DFT results

compound & system & functional & smallest-magnitude principal value of the ¹⁷O hyperfine tensor [MHz] & principal component of A(¹⁷O) with the second-largest magnitude [MHz] & ¹⁷O HFC principal value A$_{ii}$ (greatest in magnitude) [MHz] & core contribution to the ¹⁷O Fermi contact term [MHz] \\
\hline
monoclinic HfO$_{2}$ & Ti interstitial, charge +1, spin 1/2, about Ci symmetry, nucleus: O with 1 Ti at 2.02 Å and 3 Hf at 2.15 to 2.17 Å, 2.02 Å from the atom with the most spin, mean of 2 alike & HSE06 & 4.72 & 5.42 & -6.64 & 1.73 \\